ωB97X-D3(BJ) predicts that the formation of RhH2(NH2)(PF3)3 from RhH(PF3)3 and NH3 by gas-phase oxidative addition (remark: a species has a lower, rearranged form; a species is a high-lying triplet, not what would really form) has a Hirshfeld charge on Rh in the product of 0.04 e.
HSE06 ΔSCF on r2SCAN+rVV10 geometries gives a surface O atom (bonded to H and Al; accepting an H bond from O; level with the adsorbate-free surface's top heavy atom) beside intact adsorbed AlCl3 on (3OH + H2O)/AlN(0001) with one adsorbate on each top-layer Al (areal coverage of 1.00 per square nanometer) (remark: its lab check passed, but had no case like this; the slab has an unscreened polarization field; the surface is metastable, as it has a lower form; the slab's own field lowers the top's lines by roughly 0.55 eV against the substrate's; a bond of the surface opens) an O 1s binding energy (referenced to the vacuum level of the adsorbate-free surface, calibrated to one measured line) of 536.32 eV.
DFT-r2SCAN gives a Ga atom (neighbours O at 1.85, 1.87, 1.88 and 1.88 Å; nearest metal Ga at 2.81 Å; 3.2 Å from the defect) at an O vacancy holding one H (charge 0; as H on metal; the missing O was bonded to 3 Ga; nearest metals Ga at 1.9 Å, Ga at 2.2 Å, Ga at 2.3 Å, Ga at 3.0 Å and Ga at 3.5 Å) in Ga2O3 in the amorphous state (remark: not checked against measurements; a learned potential made the glass; this method's Ga and In couplings were 30 to 70% too small in two measured radicals; the isotropic part lacks core polarization; this form is never the stable one in HSE06) a ⁶⁹Ga Fermi-contact hyperfine constant of 28.1 MHz, a smallest-magnitude ⁶⁹Ga A-tensor principal value of 24.8 MHz, a ⁶⁹Ga hyperfine coupling A_yy (intermediate-magnitude principal value) of 25.4 MHz and a ⁶⁹Ga hyperfine principal value (largest in magnitude) of 34.1 MHz.
RPBE gives zirconium at the coincidence-lattice interface between Ru(0001) and the Si-terminated (111) face of cubic 3C-SiC (areal solute density 1/0.76 nm⁻², commensurate 4:3 surface cells, θ = 30°, ε(SiC) = 1.4%, 1.4%) (remark: not checked against measurements; an idealized interface, with no sites tried inside the SiC) an E_seg at the most favorable segregation site, relative to a substitutional site in bulk Ru (negative if bound) of -1.52 eV.
optB88-vdW//rev-vdW-DF2 gives the reaction Al(CH3)2(Cp)* → Al(CH3)2* + (Cp)* on Al-terminated NiAl(100) (remark: this method puts whole depositions too far uphill; an adsorbate's ring lies on the surface, and has nearly left its metal) a reaction energy E_rxn, non-interacting separate adsorbates of -0.51 eV.
G0W0@ωB97X-D3(BJ)//ωB97X-D3(BJ) gives gaseous V(SiMe3)Cl3 (name: trichloro(trimethylsilyl)vanadium) (remark: not checked against measurements) a binding energy of occupied level 1, counted from the highest, with levels of like energy grouped of 8.9 eV, a binding energy of occupied level 2, counted from the highest, with levels of like energy grouped of 8.9 eV, a binding energy of occupied level 3, counted from the highest, with levels of like energy grouped of 9.3 eV, a binding energy of occupied level 4, counted from the highest, with levels of like energy grouped of 11.4 eV, a binding energy of occupied level 5, counted from the highest, with levels of like energy grouped of 11.4 eV and a binding energy of occupied level 6, counted from the highest, with levels of like energy grouped of 11.9 eV.
r2SCAN+rVV10 gives the reaction Si-O + CH3OH → Si-OCH3 + H-O of one molecule with one Si-O bond in amorphous HfSiO4 (at one 1.62 Å bond picked for a low transition state, with the attacked Si bonded to 4 O, and the leaving O to 1 Si and 2 Hf at angles of 93° and 171° to the bond) (remark: not checked against measurements; a learned potential made the glass; other bonds change too; the search is unsure in glasses with a metal) a relative energy ΔE of the reactant complex (free gas + empty glass = 0) of -0.76 eV.
DFT-r2SCAN predicts that Va_N in boron nitride (space group F-43m) (net magnetization 1 μB (q = +2), 0 μB (q = +1)) (remark: this method missed its lab check) has a (+/2+) charge transition level above the VBM of 0.11 eV and a (+/2+) charge transition level below the CBM of 4.89 eV.